crystal, system, functional, remark, ΔETS relative to the clean surface (gas-phase reference for both) [eV]
the reaction Ir(EtCp)(cod)* → Ir(cyclo[C(CHCH3)CHCHCHCH])(cod)* + H* on Ir(111) precovered with 5.6 NH per nm², "1.61 nm² cell, cod: 1,5-cyclooctadiene", RPBE//rev-vdW-DF2, the layer has a lower arrangement that the search missed; the layer rearranges into a lower form than its reference; the search may have missed a lower arrangement of the layer; it binds differently on the clean surface, 0.67
reaction Rh(CH3C(O)CHC(CH2)O)(acac)2* → Rh(acac)2* + CH3C(O)CHC(CH2)O* on Rh(111) precovered with 15.9 Si per nm², "1.57 nm² cell, acac: acetylacetonate", RPBE//rev-vdW-DF2, the saddle has no imaginary mode on a rigid slab; the saddle is mainly another motion than the bond's breaking; it binds differently on the clean surface; the clean surface's cell may differ in width, -0.97